Simulation summary

PBEsol gives PbAlGeH (P3m1) a computed electronic band gap of 0.00 eV.